## bond scission of adsorbed CH3CHCHC that gives CH2CHCHC* and H* on iridium (100)
harmonic transition-state theory on r²SCAN+rVV10//rev-vdW-DF2 results
remark: the same calculation in rev-vdW-DF2 missed its lab check on barriers
log10 of the forward rate coefficient in s⁻¹ at 200 °C: 8.2
log10 of the forward rate coefficient in s⁻¹ at 300 °C: 9.0
log10 of the forward rate coefficient in s⁻¹ at 400 °C: 9.5
lg(k_rev/s⁻¹) at 300 °C, site-normalised, unit coverages: 5.3

## formation of TiCl3* and SiCl* from TiCl4* and Si* on the Si/Ti-terminated Ti5Si3 (0001) facet
harmonic transition-state theory on optB88-vdW//rev-vdW-DF2 results
remark: the same calculation in rev-vdW-DF2 missed its lab check on barriers; the program warned about an electronic state; only an estimate, as no saddle converged
common logarithm of the rate constant of the forward reaction in s⁻¹ per site, at 200 °C and unit coverages: 5.8
common logarithm of the rate constant of the forward reaction in s⁻¹ per site, at 300 °C and unit coverages: 7.1
common logarithm of the rate constant of the forward reaction in s⁻¹ per site, at 400 °C and unit coverages: 8.0
lg(k_rev/s⁻¹) at 300 °C, site-normalised, unit coverages: 0.1

## the reaction Pt(CH2CHCH2)* → Pt* + CH2CHCH2* on Pt(111)
harmonic transition-state theory on RPBE//rev-vdW-DF2 results
log10 of the forward rate coefficient in s⁻¹ at 200 °C: 2.0
log10 of the forward rate coefficient in s⁻¹ at 300 °C: 3.8
log10 of the forward rate coefficient in s⁻¹ at 400 °C: 5.1
lg(k_rev/s⁻¹) at 300 °C, site-normalised, unit coverages: 9.2

## reaction Rh(EtCp)(cod)* → Rh(cyclo[C(CHCH3)CHCHCHCH])(cod)* + H* on Rh(211) precovered with 1.1 (EtCp) per nm², 1.78 nm² cell, cod: 1,5-cyclooctadiene
harmonic transition-state theory on RPBE//rev-vdW-DF2 results
remark: an adsorbate's ring lies on the surface, and has nearly left its metal; may be too fast, as any rise to the separated fragments isn't counted; the reactant is unbound in this method, so this means little
log10 of the forward rate coefficient in s⁻¹ at 200 °C: -7.6
log10 of the forward rate coefficient in s⁻¹ at 300 °C: -4.2
log10 of the forward rate coefficient in s⁻¹ at 400 °C: -1.8

## HCOOH* → COOH* + H* on Ru(0001) with 2.9 trimethylenemethane units per nm² preadsorbed, 1.02 nm² cell, tmm: trimethylenemethane
harmonic transition-state theory on r²SCAN+rVV10//rev-vdW-DF2 results
remark: the same calculation in rev-vdW-DF2 missed its lab check on clean surfaces' barriers; the barrier may be far too high, as the top wasn't joined to the reactant; no saddle, as the path falls straight to the products
log10 of the forward rate coefficient in s⁻¹ at 200 °C: 7.6
log10 of the forward rate coefficient in s⁻¹ at 300 °C: 8.6
log10 of the forward rate coefficient in s⁻¹ at 400 °C: 9.2
lg(k_rev/s⁻¹) at 300 °C, site-normalised, unit coverages: 3.8

## splitting of surface-bound SiH2Cl2 into adsorbed SiHCl2 and one hydrogen adatom on the silicon-terminated (10-12) face of TaSi2 precovered with 15.7 fluorine atoms per square nanometer, in-plane cell area 1.53 nm²
harmonic transition-state theory on optB88-vdW//rev-vdW-DF2 results
remark: the same calculation in rev-vdW-DF2 missed its lab check on clean surfaces' barriers; the surface itself rearranges; the layer rearranges into a lower form than its reference; it may split as it lands; the layer has a lower arrangement that the search missed; counts from the reactant's rearranged layer; the search may have missed a lower arrangement of the layer; may include a further rebuilding of the surface
log10 of the forward rate coefficient in s⁻¹ at 200 °C: -6.7
log10 of the forward rate coefficient in s⁻¹ at 300 °C: -3.4
log10 of the forward rate coefficient in s⁻¹ at 400 °C: -1.2

## CH2CHCH2(ads) → CH2CHCH(ads) + H(ads) on CoSi2(110) with mixed Co/Si termination
harmonic transition-state theory on RPBE//rev-vdW-DF2 results
log10 of the forward rate coefficient in s⁻¹ at 200 °C: 5.6
log10 of the forward rate coefficient in s⁻¹ at 300 °C: 6.8
log10 of the forward rate coefficient in s⁻¹ at 400 °C: 7.7
lg(k_rev/s⁻¹) at 300 °C, site-normalised, unit coverages: 5.6

## surface reaction SiI2CH3_ads → SiICH3_ads + I_ads on tetragonal MoSi2(110) terminated by both Mo and Si atoms
harmonic transition-state theory on rev-vdW-DF2 results
remark: this method missed its lab check on barriers; further bonds break past the saddle
log10 of the forward rate coefficient in s⁻¹ at 200 °C: 11.2
log10 of the forward rate coefficient in s⁻¹ at 300 °C: 11.6
log10 of the forward rate coefficient in s⁻¹ at 400 °C: 11.8
lg(k_rev/s⁻¹) at 300 °C, site-normalised, unit coverages: 13.1

## reaction MoCp2* → Mo(Cp)* + (Cp)* on Mo/N-terminated β-Mo2N(001)
harmonic transition-state theory on r²SCAN+rVV10//rev-vdW-DF2 results
remark: the same calculation in rev-vdW-DF2 missed its lab check on barriers; an adsorbate's ring lies on the surface, and has nearly left its metal
log10 of the forward rate coefficient in s⁻¹ at 200 °C: 8.2
log10 of the forward rate coefficient in s⁻¹ at 300 °C: 9.3
log10 of the forward rate coefficient in s⁻¹ at 400 °C: 10.1

## SiH2Cl2* dissociation to SiHCl2* + H* on the (110) face of Si-terminated Mo3Si carrying 3.0 CO per nm², in-plane cell area 1.35 nm²
harmonic transition-state theory on rev-vdW-DF2 results
remark: this method missed its lab check on clean surfaces' barriers; an adsorbed state may be short-lived; it may split as it lands
log10 of the forward rate coefficient in s⁻¹ at 200 °C: 11.8
log10 of the forward rate coefficient in s⁻¹ at 300 °C: 12.1
log10 of the forward rate coefficient in s⁻¹ at 400 °C: 12.3

## H loss from cyclo[CH2CH2CH2CH2CH]* to the surface, giving cyclo[CH2CH2CH2CHCH]* + H*, on Cu(111)
harmonic transition-state theory on r²SCAN+rVV10//rev-vdW-DF2 results
remark: the same calculation in rev-vdW-DF2 missed its lab check on barriers
log10 of the forward rate coefficient in s⁻¹ at 200 °C: 9.4
log10 of the forward rate coefficient in s⁻¹ at 300 °C: 10.0
log10 of the forward rate coefficient in s⁻¹ at 400 °C: 10.5
lg(k_rev/s⁻¹) at 300 °C, site-normalised, unit coverages: 6.4

## the reaction Mo((CH3)3CN)2Cl2* + B* → Mo((CH3)3CN)2Cl* + BCl* on Mo(110) precovered with 24.0 B per nm², 1.75 nm² cell
harmonic transition-state theory on r²SCAN+rVV10//rev-vdW-DF2 results
remark: the same calculation in rev-vdW-DF2 missed its lab check on clean surfaces' barriers; an adsorbed state may be short-lived; the barrier may be far too high, as the path may not begin at the reactant's lowest pose; the search may have missed a lower arrangement of the layer; may be too fast, as any rise to the separated fragments isn't counted
common logarithm of the rate constant of the forward reaction in s⁻¹ per site, at 200 °C and unit coverages: -18.2
common logarithm of the rate constant of the forward reaction in s⁻¹ per site, at 300 °C and unit coverages: -12.2
common logarithm of the rate constant of the forward reaction in s⁻¹ per site, at 400 °C and unit coverages: -8.0

## reaction Hf(cyclo[CCHCHCHCH])Cp(NH)Cl* → Hf(cyclo[CCHCHCHCH])(NH)Cl* + (Cp)* on Hf/N-terminated HfN(100)
harmonic transition-state theory on r²SCAN+rVV10//rev-vdW-DF2 results
remark: the same calculation in rev-vdW-DF2 missed its lab check on barriers
log10 of the forward rate coefficient in s⁻¹ at 200 °C: -2.3
log10 of the forward rate coefficient in s⁻¹ at 300 °C: 0.4
log10 of the forward rate coefficient in s⁻¹ at 400 °C: 2.2
lg(k_rev/s⁻¹) at 300 °C, site-normalised, unit coverages: -4.3

## reaction CH2CO* → CH2* + CO* on Si-terminated MnP-type RhSi(011) (b < a < c) with 15.2 Si per nm² preadsorbed, in-plane cell area 1.58 nm²
harmonic transition-state theory on rev-vdW-DF2 results
remark: this method missed its lab check on clean surfaces' barriers
log10 of the forward rate coefficient in s⁻¹ at 200 °C: -5.6
log10 of the forward rate coefficient in s⁻¹ at 300 °C: -2.3
log10 of the forward rate coefficient in s⁻¹ at 400 °C: 0.1
reactive sticking coefficient at 300 °C (log10): -3.7

## reaction AlH3(N(CH3)3)* → AlH2(N(CH3)3)* + H* on Al/Ni-terminated NiAl(110) precovered with 2.4 dmap per nm², 1.64 nm² cell, dmap: 1-dimethylamino-2-propoxide
harmonic transition-state theory on RPBE//rev-vdW-DF2 results
remark: the layer has a lower arrangement that the search missed; may be too fast, as any rise to the separated fragments isn't counted
log10 of the forward rate coefficient in s⁻¹ at 200 °C: 12.8
log10 of the forward rate coefficient in s⁻¹ at 300 °C: 12.9
log10 of the forward rate coefficient in s⁻¹ at 400 °C: 12.9

## decomposition of adsorbed CHNC to adsorbed CH and adsorbed CN on Al/Ru-terminated RuAl(110)
harmonic transition-state theory on r²SCAN+rVV10//rev-vdW-DF2 results
remark: the same calculation in rev-vdW-DF2 missed its lab check on barriers; the slab's lower magnetic state isn't used
log10 of the forward rate coefficient in s⁻¹ at 200 °C: 10.8
log10 of the forward rate coefficient in s⁻¹ at 300 °C: 11.2
log10 of the forward rate coefficient in s⁻¹ at 400 °C: 11.4
lg(k_rev/s⁻¹) at 300 °C, site-normalised, unit coverages: 0.0

## the reaction AlH2(Me-amd)* → AlH2* + Me-amd* on Al-terminated Ni2Al3(10-11), Me-amd: N,N'-dimethylacetamidinate
harmonic transition-state theory on rev-vdW-DF2 results
remark: this method missed its lab check on barriers; the barrier may be far too high, as the path may not begin at the reactant's lowest pose; no saddle, as the path falls straight to the products
log10 of the forward rate coefficient in s⁻¹ at 200 °C: 7.5
log10 of the forward rate coefficient in s⁻¹ at 300 °C: 8.6
log10 of the forward rate coefficient in s⁻¹ at 400 °C: 9.4
lg(k_rev/s⁻¹) at 300 °C, site-normalised, unit coverages: 7.9
reactive sticking coefficient at 300 °C (log10): 0.0

## SiCl4* → SiCl3* + Cl* elementary reaction on Si-terminated IrSi ((011) facet, axes b < a < c) with an Ir precoverage of 19.1 per nm², in-plane cell area 1.57 nm²
harmonic transition-state theory on optB88-vdW//rev-vdW-DF2 results
remark: the same calculation in rev-vdW-DF2 missed its lab check on clean surfaces' barriers; the surface itself rearranges; may be too fast, as any rise to the separated fragments isn't counted
log10 of the forward rate coefficient in s⁻¹ at 200 °C: 9.2
log10 of the forward rate coefficient in s⁻¹ at 300 °C: 9.7
log10 of the forward rate coefficient in s⁻¹ at 400 °C: 10.1

## the reaction Hf(CH3O)(MeCp)2(CH3)* → Hf(cyclo[C(CH2)CHCHCHCH])(CH3O)(MeCp)(CH3)* + H* on Si-terminated HfSi(210) (axes b < c < a)
harmonic transition-state theory on optB88-vdW//rev-vdW-DF2 results
remark: the same calculation in rev-vdW-DF2 missed its lab check on barriers
log10 of the forward rate coefficient in s⁻¹ at 200 °C: 3.1
log10 of the forward rate coefficient in s⁻¹ at 300 °C: 4.7
log10 of the forward rate coefficient in s⁻¹ at 400 °C: 5.9
reactive sticking coefficient at 300 °C (log10): -0.1

## reaction Ni(iPr-amd)* + H* → Ni* + HiPr-amd* on Ni/Si-terminated NiSi(010) (axes b < a < c), HiPr-amd: N,N'-diisopropylacetamidine, iPr-amd: N,N'-diisopropylacetamidinate
harmonic transition-state theory on rev-vdW-DF2 results
remark: this method missed its lab check on barriers
common logarithm of the rate constant of the forward reaction in s⁻¹ per site, at 200 °C and unit coverages: -1.5
common logarithm of the rate constant of the forward reaction in s⁻¹ per site, at 300 °C and unit coverages: 1.1
common logarithm of the rate constant of the forward reaction in s⁻¹ per site, at 400 °C and unit coverages: 2.9
lg(k_rev/s⁻¹) at 300 °C, site-normalised, unit coverages: 5.5

## elementary step SiH3Cl* → SiH3* + Cl* on CoSi(100) (Co/Si termination, CO precoverage 3.4 nm⁻²), in-plane cell area 1.17 nm²
harmonic transition-state theory on r²SCAN+rVV10//rev-vdW-DF2 results
remark: the same calculation in rev-vdW-DF2 missed its lab check on clean surfaces' barriers; it may split as it lands; the barrier may be too high, as the path starts above the reactants' lowest state; the slab's lower magnetic state isn't used
log10 of the forward rate coefficient in s⁻¹ at 200 °C: 7.8
log10 of the forward rate coefficient in s⁻¹ at 300 °C: 8.7
log10 of the forward rate coefficient in s⁻¹ at 400 °C: 9.3

## the reaction Cu(acac)2* → Cu(acac)* + acac* on Al-terminated θ-CuAl2(001) precovered with 3.8 CH3 per nm², 1.83 nm² cell, acac: acetylacetonate
harmonic transition-state theory on rev-vdW-DF2 results
remark: this method missed its lab check on clean surfaces' barriers; the surface itself rearranges; an adsorbed state may be short-lived; it may split as it lands; the search may have missed a lower arrangement of the layer; may be too fast, as any rise to the separated fragments isn't counted
log10 of the forward rate coefficient in s⁻¹ at 200 °C: 8.7
log10 of the forward rate coefficient in s⁻¹ at 300 °C: 9.4

## reaction Ti(CH3CH(CH3)O)4* → Ti(CH3CH(CH3)O)3* + CH3CH(CH3)O* on Si-terminated C54-TiSi2(111) precovered with 7.7 CH3 per nm², in-plane cell area 1.82 nm²
harmonic transition-state theory on optB88-vdW//rev-vdW-DF2 results
remark: the same calculation in rev-vdW-DF2 missed its lab check on clean surfaces' barriers; the surface itself rearranges; an adsorbed state may be short-lived; the layer rearranges into a higher form than its reference, and a lower one may exist; a lower path, on which other bonds change too, may exist; may be too fast, as any rise to the separated fragments isn't counted
log10 of the forward rate coefficient in s⁻¹ at 200 °C: -20.6
log10 of the forward rate coefficient in s⁻¹ at 300 °C: -15.4
log10 of the forward rate coefficient in s⁻¹ at 400 °C: -11.7

## the reaction Zr(cyclo[CCHCHCHCH])Cl3* → ZrCl3* + cyclo[CCHCHCHCH]* on Al-terminated D023-ZrAl3(110)
harmonic transition-state theory on RPBE//rev-vdW-DF2 results
log10 of the forward rate coefficient in s⁻¹ at 200 °C: 2.7
log10 of the forward rate coefficient in s⁻¹ at 300 °C: 4.8
log10 of the forward rate coefficient in s⁻¹ at 400 °C: 6.3
lg(k_rev/s⁻¹) at 300 °C, site-normalised, unit coverages: 8.8

## reaction CH2NCCH* → CHCN* + CH2* on Al/Cu-terminated η2-CuAl(001) (axes b < c < a)
harmonic transition-state theory on RPBE//rev-vdW-DF2 results
log10 of the forward rate coefficient in s⁻¹ at 200 °C: 2.0
log10 of the forward rate coefficient in s⁻¹ at 300 °C: 4.2
log10 of the forward rate coefficient in s⁻¹ at 400 °C: 5.8
lg(k_rev/s⁻¹) at 300 °C, site-normalised, unit coverages: -1.3
reactive sticking coefficient at 300 °C (log10): 0.0